Calculated properties

B_C–H complex near the SiO₂/4H-SiC(112̄0) interface, 2.2 Å on the 4H-SiC side of interface 1 by HISS (remark: one site in one model; the same calculation in HSE06 missed its lab check) → transition level above valence band of 4H-SiC (0/-1) 3.54 eV